Simulation summary

At the B2GP-PLYP-D3(BJ)//ωB97X-D3(BJ) level, the gas-phase dissociative ionization e⁻ + YCl3(OMe2) → YCl2(OMe2) + Cl⁺ + 2 e⁻ (remark: not checked against measurements) shows a thermochemical threshold energy at 0 K of 18.54 eV.
At the HSE06 on r²SCAN geometries level, the Frank partial of vacancy type in BP [F-43m] (Burgers vector 1/3⟨111⟩, line along ⟨110⟩, fault plane (111), lowest core structure found, dipole array with cores 13 Å apart) (remark: this method missed its lab check) shows a highest filled level above the bulk valence band (over both cores, with a bulk gap of 1.96 eV) of 0.40 eV and a lowest empty level above the bulk valence band (over both cores, with a bulk gap of 1.96 eV) of 1.47 eV.